1. reaction Ti(CH3NCH2)(N(CH3)2)3* → Ti(N(CH3)2)3* + CH3NCH2* on Si-terminated TiSi(210) (axes b < c < a): r²SCAN+rVV10//rev-vdW-DF2 (remark: this method puts whole depositions too far uphill) reaction energy with each species adsorbed separately -0.81 eV